First-principles data

SnNbF6 [I4/m]; r2SCAN+rVV10; energy of formation: -2.89 eV/atom
CaMgRh2O5 [Pbam]; r²SCAN; energy of formation: -1.90 eV/atom
Ru2P2S [Pnma]; r2SCAN+rVV10; energy of formation: -0.59 eV/atom
LaSn3Si3 [P-3]; r²SCAN; energy of formation: -0.29 eV/atom
CaTa2Ni4 [P4/mmm]; r²SCAN; energy of formation: -0.24 eV/atom
Pr2Cd3Sb4 [Cmc21]; r2SCAN+rVV10; energy of formation: -0.67 eV/atom
Ni4Co3V9B18N18Cl32 [P3m1]; r2SCAN+rVV10; energy of formation: -1.42 eV/atom
Mg2AsN3 [Cmc21]; HSE06; energy of formation: -0.54 eV/atom